First-principles data

compound; symmetry; theory; calculated band gap [eV]
rhombohedral ordered Ga0.5Al0.375In0.125Sb; R3m, no. 160; hybrid DFT (HSE06); 1.0